Simulation summary

r2SCAN+SOC run on tetragonal ordered Ge0.125Si0.875 [P-4m2, no. 115], tin substitutional on germanium (Sn_Ge), sublattice concentration 1/4 finished: computed widest gap near the Fermi level = 0.597 eV, computed gap between filled and empty levels = 0.597 eV
optB88-vdW run on tetragonal Al7PSb6 [I-4m2, no. 119], neutral vacancy on the aluminum sublattice (V_Al) (site 1 of 4), 28-atom supercell, referenced to the pure elements (remark: doubtful: it includes the strain energy of another functional's geometry) finished: defect formation energy = 2.2 eV
r2SCAN+D3(BJ) run on orthorhombic strontium stannate [Pnma, no. 62], sodium substitutional on strontium (Na_Sr), sublattice concentration 1/8 (remark: doubtful: it includes the strain energy of another functional's geometry) finished: substitution energy = 5.4 eV
PET-OMat-S (machine-learned potential) run on Nb3In [Pm-3n], Ti substituting for In, 1 in 8 finished: substitution energy = -0.4 eV
DFT (LDA) run on wurtzite zinc selenide [P6_3mc, no. 186], carbon substitutional on selenium (C_Se), sublattice concentration 1/18 (remark: doubtful: it includes the strain energy of another functional's geometry) finished: substitution energy = 5.6 eV
DFT (r2SCAN) run on hexagonal ZrNiGe(10-10) surface [P6_3mc, no. 186], 14.1 Å thick film finished: density of states within about 0.2 eV of the Fermi level = 0.461 states/eV per atom
HSE06+D3(BJ) run on monoclinic ZrSnS4 [C2/m, no. 12], neutral interstitial oxygen (O_i), simulation box of 36 atoms finished: computed widest gap near the Fermi level = 1.911 eV, computed gap between filled and empty levels = 1.911 eV
r2SCAN+D3(BJ) run on monoclinic Ti2TaSi4Ge2 [C2, no. 5] finished: volume = 14 Å³ per atom
DFT (r2SCAN) run on orthorhombic ordered AlP0.625Sb0.375 [Amm2, no. 38], sulfur substitutional on phosphorus (S_P) (site 1 of 4), sublattice concentration 1/20 (remark: doubtful) finished: substitution energy = 0.4 eV
rVV10 run on monoclinic HfTiSe2Te2 [Cm, no. 8], 2D form, 1 monolayer finished: energy of formation = -0.8 eV per atom
TM run on tetragonal SrCa3Zr4O12 [P-42m, no. 111] (remark: doubtful) finished: hole mass (harmonic mean over directions) = 0.855 m_e
OFR2 run on rhombohedral CuInSn [R-3m, no. 166], neutral interstitial hydrogen (H_i), 24-atom supercell, referenced to the pure elements (remark: doubtful: it includes the strain energy of another functional's geometry) finished: defect formation energy = 0.8 eV
hybrid DFT (HSE06) run on cubic Cs2AgTlF6 [Fm-3m, no. 225] finished: computed gap between filled and empty levels = 2.256 eV
DFT (r2SCAN) run on TaSi2 [P3112], Ga substituting for Ta, 1 in 9 (remark: doubtful: the average over energy may be far from the value at the Fermi level itself, and can even change the other way) finished: density of states within about 0.4 eV of the Fermi level = 0.276 states/eV per atom
optB88-vdW run on YFeCo3B [P6/mmm], Al substituting for B, 1 in 6 finished: density of states within about 0.4 eV of the Fermi level = 0.968 states/eV per atom, spin polarisation near the Fermi level = -31.25 %, net spin moment of the cell = 25.76 μB, largest spin moment on one atom = 2.531 μB
DFT (r2SCAN) run on minium (red lead) finished: lattice constant a = 8.905 Å, lattice constant c = 6.628 Å [lab value: a = 8.87, c = 6.58 Å (PbPb2O4 type)]
r2SCAN+D3(BJ)-ATM run on baryte (barium sulfate), (0 0 1) facet, 7.1 Å thick film finished: computed band gap = 6.1 eV
hybrid DFT (HSE06) run on monoclinic Mg3Cd2Zn3Se8 [Pm, no. 6], phosphorus substitutional on selenium (P_Se) (site 7 of 8), sublattice concentration 1/16 finished: computed widest gap near the Fermi level = 1.543 eV, computed gap between filled and empty levels = 0.000 eV, net spin moment of the cell = 1 μB, largest spin moment on one atom = 0.288 μB
PET-OMat-S (machine-learned potential) run on hexagonal Ru3Ir(11-20) surface [P-6m2, no. 187], 6.7 Å thick film finished: surface energy = 3.2 J/m²
DFT-PBEsol run on orthorhombic Hf6VZn5(0 1 0) surface [Cmmm, no. 65], 6.9 Å thick film finished: surface energy = 1.8 J/m²
DFT-PBEsol run on HfZr2C3, (10-10) slab, around 11 Å thick, {211} surface in the parent cubic setting, substitutional Ge on the outermost C sites finished: density of states within about 0.2 eV of the Fermi level = 0.284 states/eV per atom
DFT (LDA) run on hexagonal cadmium telluride, neutral vacancy on the tellurium sublattice (V_Te), Te-rich environment, 36 atoms per supercell (remark: doubtful: it includes the strain energy of another functional's geometry) finished: defect formation energy = 2.9 eV
DFT (r2SCAN) run on W2MoVO8 [Cmmm], (010) surface, 3.4 Å film finished: work function = 4.7 eV
DFT (LDA) run on rhombohedral SrZnO2 (strontium zinc oxide) [R-3m, no. 166], (11-20) facet, 5.7 Å thick film (remark: doubtful: it includes the strain energy of another functional's geometry) finished: surface energy = 0.6 J/m²